According to r²SCAN+rVV10, polar orthorhombic (Pca21) HfO2 with Mg on 6.25% of the cation sites and compensating vacancies on 3.12% of the O sites ((111) film at 0% biaxial strain, one quasi-random Hf30Mg2O62 cell) has an ECN(Mg) of 5.2, a mean bond length around Mg of 2.076 Å, an ECN(Hf) of 6.6, a mean bond length around Hf of 2.125 Å, an ECN(O) of 3.4 and a mean bond length around O of 2.122 Å.
According to r²SCAN+rVV10, P42/nmc-phase HfO2 whose cation sites are 3.12% Mg and whose O sites are 1.56% vacant, the vacancies compensating the dopant (clamped to the polar phase's (111) plane at -3% biaxial strain, in its own lowest orientation, one quasi-random Hf31MgO63 cell) (remark: the tetragonal cell is distorted, and is tetragonal only on average) has an ECN(Mg) of 4.7, a mean bond length around Mg of 2.051 Å, an ECN(Hf) of 6.4, a mean bond length around Hf of 2.117 Å, an ECN(O) of 3.3 and a mean bond length around O of 2.119 Å.